{"compound": "In1 Pd1 Pt1 Sc1", "space_group": "F-43m", "method": "BLYP", "density of electronic states g(E) within roughly 0.2 eV on either side of the Fermi level [states/eV per atom]": 0.482, "Fermi velocity averaged over the Fermi surface [10⁵ m/s]": 6.569}
{"compound": "Bi2 Ge3 O9", "space_group": "P63/m", "system": "phosphorus substitutional on oxygen (next to 1 Ge), 1 out of 18", "method": "HISS", "remark": "doubtful", "theoretical width of the largest electronic gap close to E_F [eV]": 2.292}